Simulation summary

Task: estimate the PET-OMAD-S (machine-learned potential) result for ordered Cd0.75Zn0.25Se in Pm, no. 6 (remark: without LO-TO splitting).
Answer: highest-frequency Γ mode without LO–TO splitting 205 cm^-1

Q: What does PET-MAD-S 1.6 (machine-learned potential) give for cubic AuBiCa (remark: without LO-TO splitting)?
A: The highest-frequency Γ mode without LO–TO splitting is 173 cm^-1.